Simulation summary

Experimentally, AgAlTe2 (I-42d) has a = 6.309, c = 11.85 Å (chalcopyrite, 298 K). With optB86b-vdW, we obtain for silver aluminum telluride (AgAlTe2) [#122] a lattice constant a of 6.359 Å and a lattice constant c of 12.130 Å.